Computed values

Compound  Symmetry  Method  Exfoliation energy normalised by in-plane area [meV/Å²]
trigonal Er₂AsBr₂  P-3m1  r²SCAN+D4  10.12